Calculated properties

## ZrTi3Fe2As3 in Amm2
r2SCAN meta-GGA results
mean nearest-neighbour (NN) distance of zirconium for a coordination number of 11: 2.861 Å